Calculated properties

We ran DFT (PBEsol) on P→Al substitution (P in place of Al) at the Σ3 (112)[1-10] symmetric tilt GB in CsCl-structure RhAl (one segregated atom for every 0.87 nm² of boundary) (remark: not checked against measurements) and found that its segregation energy from a substitutional site in bulk RhAl (negative if bound) (most stable site) is -0.86 eV.